Computed values

- Mo6IrCu in Pm-3, Ag on the Cu site (Ag_Cu), 1 in 4: HSE density of states N(E) averaged over approximately E_F ± 0.4 eV 0.763 states/eV per atom